We ran r2SCAN on a (101̄0)-oriented surface of NbMnSi (space group No. 189) (Nb termination above Si) and found that its local magnetic moment of the topmost Mn atoms is 3.59 μ_B.

When a (1 0 0)-oriented surface of LiEu₂(CN₂)Br₃ (space group No. 227) (half a layer of Br termination above Br) is calculated with r2SCAN, the local magnetic moment of the topmost Eu atoms is 6.76 μ_B.

When a (1 0 0)-oriented surface of CsCl-type YbRh (half a layer of Rh termination above Yb) is calculated with r2SCAN, the local magnetic moment of the topmost Yb atoms is 0.53 μ_B.

When the (100) surface of Cu2Mn3O8 (space group C2/m) (ending in Cu over 2 O) is calculated with r²SCAN+U, the local magnetic moment of the topmost Cu atoms is 0.57 μ_B and the local magnetic moment of the topmost Mn atoms is 2.59 μ_B.

We ran r²SCAN+U+rVV10 on a (1 2 1̄)-oriented surface of AgCoF₆ (space group No. 2) (0.5 F (out of AgCoF₂) termination above 0.5 F (out of 2 F), 0.5 F (out of 2 F), half a layer of AgCoF₂, 1.5 F (out of 2 F), 1.5 F (out of 2 F), AgCoF₁.₅ (out of AgCoF₂) and 2 F) and found that its local magnetic moment of the topmost Co atoms is 2.89 μ_B.

When the (101) surface of ThCr2Si2-type BaCo2As2 (space group I4/mmm) (ending in half a plane of Ba over Co) is calculated with r2SCAN, the local magnetic moment of the topmost Co atoms is 1.54 μ_B.

When the (100) surface of BaMnAsF (space group P4/nmm) (ending in BaMnAsF over BaMnAsF) is calculated with r2SCAN, the local magnetic moment of the topmost Mn atoms is 3.98 μ_B.

We ran r²SCAN+U on a (1 0 4̄)-oriented surface of CaFeF₅ (space group No. 14) (half a layer of F termination above half a layer of CaFeF, half a layer of F and 2 F) and found that its local magnetic moment of the topmost Fe atoms is 3.98 μ_B.

When a (0001)-oriented surface of BiFeIrO₆ (space group No. 163) (half a layer of Fe termination above 3 O) is calculated with r2SCAN, the local magnetic moment of the topmost Fe atoms is 3.66 μ_B and the local magnetic moment of the topmost Ir atoms is 0.51 μ_B.

We ran r²SCAN+rVV10 on a (1 0 0)-oriented surface of La₅Si₂Bi₂ (space group No. 64) (Bi termination above 2 La) and found that its local magnetic moment of the topmost La atoms is 0.00 μ_B.

We ran r²SCAN+U on a (1 1 2̄)-oriented surface of MnFeF₅ (space group No. 15) (2 F termination above F) and found that its local magnetic moment of the topmost Mn atoms is 4.15 μ_B and its local magnetic moment of the topmost Fe atoms is 4.00 μ_B.

We ran r²SCAN+U on a (3 1 1)-oriented surface of K₃Co₂F₇ (space group No. 5) (KF termination above Co and 2 F) and found that its local magnetic moment of the topmost Co atoms is 2.53 μ_B.

We ran r2SCAN on a (1 0 0)-oriented surface of Y₆Co₂Ga (space group No. 71) (Y termination above Y and Y₂Co₂Ga) and found that its local magnetic moment of the topmost Co atoms is 0.97 μ_B.

When a (0001)-oriented surface of GdB₂ (space group No. 191) (half a layer of Gd termination above 2 B) is calculated with r2SCAN, the local magnetic moment of the topmost Gd atoms is 7.11 μ_B.

We ran r²SCAN+U on a (1 1 0)-oriented surface of CaFe₅O₇ (space group No. 63) (half a layer of O termination above half a layer of Fe, half a layer of O and 2 O) and found that its local magnetic moment of the topmost Fe atoms is 3.21 μ_B.